Q: What does PBE+D3(BJ) give for a 2D sheet of GaInSe2 in Pmn21, No. 31 (1L)?
A: The E_f is -0.4 eV/atom.

Task: estimate the DFT-PBE result for a (110)-oriented surface of rocksalt titanium nitride in Fm-3m, No. 225 (film thickness 6.0 Å).
Answer: surface energy 2.7 J/m^2

Task: estimate the DFT (LDA) result for a 2D sheet of MoWS3Te in Pmn21, No. 31 (thickness of 2 layers) (remark: doubtful).
Answer: conduction band minimum below the vacuum level 5.4 eV

Q: What does DFT-r2SCAN give for a 2D sheet of SnMgGe4O6 (remark: doubtful)?
A: The ionization energy is 5.7 eV.

Task: estimate the r²SCAN+D3(BJ) result for a 2D sheet of 2H-WSSe in P63mc, No. 186 (thickness of 2 layers) (remark: doubtful).
Answer: ionization energy 5.8 eV

As measured, Al2O3 (R-3c) has an electronic permittivity of 3.1 (single crystal, 300 K), a refractive index of 1.768 (corundum, at 589.3 nm, birefringent) and a size of the birefringence of 0.008 (corundum, single crystal, visible).
Task: estimate the DFT (LDA) result for α-Al2O3 in R-3c.
Answer: one-third of the trace of the high-frequency dielectric tensor 3.219, polarization-averaged long-wavelength refractive index 1.794 and Δn (n_e − n_o) -0.011

Q: What does DFT-PBEsol give for a (11-20)-oriented slab of PdLi (~10 Å thick, outermost Li replaced by Ag) (remark: doubtful)?
A: The electronic DOS in a window of about ±0.2 eV centered on the Fermi energy is 0.441 states/eV per atom.

Task: estimate the DFT-PBEsol result for InAgCs2BrCl5 in I4mm, No. 107 (remark: doubtful).
Answer: hole effective mass (harmonic mean over directions) 0.553 m₀

Task: estimate the DFT-r2SCAN result for the (11-20) surface of LuLa in P-6m2 (10.6 Å film).
Answer: electronic DOS in a window of about ±0.2 eV centered on the Fermi energy 1.698 states/eV per atom

Task: estimate the DFT-PBE result for P substituting for S in beta-NaS in P63/mmc (1 in 16).
Answer: a-axis lattice constant 4.528 Å, lattice constant c 10.33 Å, d_avg (doped site to nearest atom) 2.159 Å and relative change in volume per atom 0.640 %

Q: What does DFT-PBEsol give for SnWS4 in Imma, No. 74?
A: The volume is 22 A^3/atom.

Task: estimate the DFT-r2SCAN result for AlGaNi4Re2 in C2/m, No. 12.
Answer: electronic DOS in a window of about ±0.2 eV centered on the Fermi energy 1.050 states/eV per atom

Q: What does DFT-PBE give for a (110)-oriented surface of Al3InCu2 in Fmm2, No. 42 (film thickness 6.6 Å) (remark: doubtful)?
A: The electronic DOS in a window of about ±0.2 eV centered on the Fermi energy is 0.316 states/eV per atom.

Q: What does DFT (LDA) give for a neutral interstitial H atom (H_{i}) in AlB3N4 in Pm, No. 6 (periodic cell with 32 atoms)?
A: The theoretical max. energy gap near E_F is 2.499 eV and the theoretical energy of the lowest unoccupied state relative to the highest occupied state is 0.000 eV.

Task: estimate the RPBE result for a (10-10)-oriented surface of merenskyite (palladium ditelluride) (film thickness 10.6 Å) (remark: doubtful: it includes the strain energy of another functional's geometry).
Answer: surface energy 0.1 J/m^2

Q: What does DFT-PBEsol give for a (010)-oriented surface of Cr2Nb2CN in P21/m, No. 11 (film thickness 7.6 Å) (remark: doubtful)?
A: The electronic DOS in a window of about ±0.2 eV centered on the Fermi energy is 0.684 states/eV per atom, the spin polarisation near the Fermi level is 8.34 % and the largest local magnetic moment (spin contribution) is 1.323 μ_B.

Task: estimate the MACE-MPA-0 (machine-learned potential) result for AgCoY2Sb2 in R3m, No. 160.
Answer: E_f -0.6 eV/atom

Q: What does DFT-PBEsol give for the (11-20) surface of ScInN2 in R-3m (9.8 Å film)?
A: The surface energy is 2.2 J/m^2.

Q: What does DFT-PBEsol give for the (11-20) surface of Cd5SSe2Te2 in R3m (4.5 Å film) (remark: doubtful: it includes the strain energy of another functional's geometry)?
A: The surface energy is 0.2 J/m^2.

Q: What does DFT-PBE give for SnHf2GeO8 in I-4m2, No. 119?
A: The effective mass of electrons is 0.41 m₀.

Q: What does DFT-r2SCAN give for GaInTe2 in R-3m, No. 166?
A: The electronic DOS in a window of about ±0.2 eV centered on the Fermi energy is 0.410 states/eV per atom and the average Fermi velocity is 9.325 10⁵ m/s.

Task: estimate the PBE+D3(BJ) result for a 2D sheet of W2S3Se in Cm, No. 8 (thickness of 3 layers).
Answer: theoretical band-gap energy 0.9 eV

Task: estimate the DFT-r2SCAN result for AlScY2N4 in Cm, No. 8.
Answer: effective mass of electrons 0.39 m₀

Q: What does DFT-PBEsol give for a Zn-for-Ni substitution (ZnNi) in NiPd in R-3m, No. 166 (1-in-16 replacement)?
A: The a-axis lattice constant is 2.659 Å, the lattice constant c is 12.52 Å, the mean dopant–neighbour distance over the 12 closest atoms is 2.655 Å and the relative change in volume per atom is 0.553 %.

Task: estimate the DFT (LDA) result for an Y-for-Zr substitution (YZr) in monoclinic zirconium dioxide in P21/c, No. 14 (1-in-8 replacement).
Answer: a-axis lattice constant 5.182 Å, b lattice parameter 5.185 Å, lattice constant c 5.281 Å, mean dopant–neighbour distance over the 7 closest atoms 2.247 Å and relative change in volume per atom 2.491 %

Q: What does DFT-PBE give for an As-for-Si substitution (AsSi) (next to 3 Pb and 1 Si) in PbSi3 in R3m, No. 160 (dopant: As, 8.33%)?
A: The electronic DOS in a window of about ±0.4 eV centered on the Fermi energy is 0.233 states/eV per atom.

Task: estimate the DFT-PBEsol result for a (10-10)-oriented slab of Fe2Cr (thickness ≈ 10 Å, indexed as {211} in the underlying cubic cell, Mn substituted for the outermost Fe) (remark: doubtful).
Answer: electronic DOS in a window of about ±0.2 eV centered on the Fermi energy 1.029 states/eV per atom, spin polarisation near the Fermi level 20.08 % and largest local magnetic moment (spin contribution) 2.508 μ_B

Measurements on SiO2 (amorphous) find an ionisation energy of 9.4 eV.
Q: What does LAK give for a (100)-oriented surface of low cristobalite (silica) (film thickness 10.2 Å)?
A: The ionization energy is 7.5 eV.

Q: What does PBE+D3(BJ) give for a P-for-S substitution (PS) (site 3 of 3) in MoWS3Se in P3m1, No. 156 (dopant: P, 3.7%)?
A: The theoretical max. energy gap near E_F is 0.544 eV and the theoretical energy of the lowest unoccupied state relative to the highest occupied state is 0.000 eV.

Task: estimate the DFT-PBE result for a Sn-for-Si substitution (SnSi) (site 2 of 4) in Ni3PtSi4 in Pmc21, No. 26 (dopant: Sn, 6.25%).
Answer: electronic DOS in a window of about ±0.4 eV centered on the Fermi energy 0.283 states/eV per atom

Task: estimate the DFT-PBEsol result for PbSnCGe in R3m, No. 160.
Answer: volume 22 A^3/atom

Q: What does DFT (LDA) give for a neutral Mo vacancy (next to 3 S and 3 Se) in Mo2SSe3 in P3m1 (24-atom cell) (remark: doubtful)?
A: The total magnetization of the cell is 0.375 μ_B and the largest local magnetic moment (spin contribution) is 0.033 μ_B.